DFT results

When the (110) Cr2WTiN2 surface (space group P4mm) (6.2 Å thick film) is calculated with PBEsol, the average DOS within approximately ±0.2 eV of the Fermi level is 0.650 states/eV per atom.
When the (110) RuSc4Mg3 surface (space group P4/mmm) (11.4 Å thick film) is calculated with r²SCAN+SOC, the vacuum work function is 3.6 eV.
When the (100) CuRu2O6 surface (space group P42/mnm) (4.5 Å thick film) is calculated with BEEF-vdW, the average DOS within approximately ±0.2 eV of the Fermi level is 0.703 states/eV per atom.
We ran r2SCAN on a neutral In vacancy (site 4 of 4) in In4Al4P3As5 (space group Cm) (32-atom cell) (remark: doubtful: the moment doesn't fit the electron count, so bands are partly filled on this k-mesh) and found that its net magnetic moment of the simulation cell (spin only) is 2.157 Bohr magnetons and its highest spin magnetic moment among all atomic sites is 0.450 Bohr magnetons.
When a neutral W-on-Al antisite (next to 8 Al, 2 Nb and 2 Ta) in TaNbWAl9 (space group Fmm2) (36-atom cell) is calculated with rev-vdW-DF2, the average DOS within approximately ±0.4 eV of the Fermi level is 0.365 states/eV per atom.
When Hf3NbAl8 (space group Cm) is calculated with PBEsol+DMFT, the long-time d-shell moment in the paramagnet (maximum over sites) is 0.117 Bohr magnetons and the maximum equal-time d-shell moment is 1.742 Bohr magnetons.
We ran r2SCAN on Mo4W3Ta4 (space group C2/m) and found that its volume is 16 A^3/atom.
When the (11-20) FeSrO6I surface (space group P312) (5.2 Å thick film) is calculated with HSE06 (remark: not the ground state), the surface formation energy is 1.2 J/m^2.
In the lab, BaO (Fm-3m) shows a band gap of 3.98 eV (NaCl structure, 2 K, direct, at X). We ran HSE12 on rocksalt BaO (space group Fm-3m) and found that its calculated max. energy gap near E_F is 3.685 eV and its calculated energy gap between occupied and unoccupied states is 3.685 eV.
We ran PBEsol on BiSn2Au3 (space group P21/m) (remark: without LO-TO splitting) and found that its highest phonon wavenumber at q = 0 (without LO–TO splitting) is 142 cm-1.
When the (100) AgNiSrGe surface (space group P4/nmm) (7.9 Å thick film) is calculated with LDA (remark: doubtful: it includes the strain energy of another functional's geometry), the surface formation energy is 0.9 J/m^2.
When the (010) Hg3STe2 surface (space group Cmc21) (11.5 Å thick film) is calculated with r2SCAN, the ionisation energy is 5.3 eV.